DFT results

DFT (r2SCAN) predicts that Ti5C4N (Immm) has a heat of formation of -1.3 eV atom⁻¹.